Computed values

RbCaCrCl6 (P-31c)
functional: HSE06
theoretical Eg^dir: 4.33 eV

rhombohedral CsNpTe2 (R-3m, #166)
functional: HSE06
theoretical Eg^dir: 1.66 eV